| crystal | symmetry | case | functional | magnetic moment per atom [μB per atom] |
|---|---|---|---|---|
| AlFe2 | #139 | (110) facet, 10.1 Å slab | DFT (PBEsol) | 1.2 |
| Zr6Fe7 | R-3m | (10-11) surface, 8.5 Å film | DFT (r2SCAN) | 1.0 |
| Ni4Zn | I4/m | (101) surface, 8.9 Å film | DFT (r2SCAN) | 0.5 |
| Al5CoPd4 | #123 | (101) facet, 11.6 Å slab | DFT (r2SCAN) | 0.1 |